DFT results

Crystal	Space group	Theory	Magnetic moment [μB/atom]
hexagonal Fe2 La1 N1 O3	P6$_3$22	GGA-PBE	0.0
rhombohedral Lu3 N4 Y1	R$\bar{3}$m	r²SCAN	0.0
rhombohedral Al1 O3 Sc1	R$\bar{3}$	r²SCAN	0.0
TiNbC2	P4/mmm	r²SCAN	0.0